| Formula | Space group | Theory | Remark | Volume [Å³ per atom] |
|---|---|---|---|---|
| MgNi₃ | P6₃/mmc | r²SCAN | doubtful | 11.9 |
| TaNbCSe₂ | P3m1 | r2SCAN+D3(BJ) | - | 17.2 |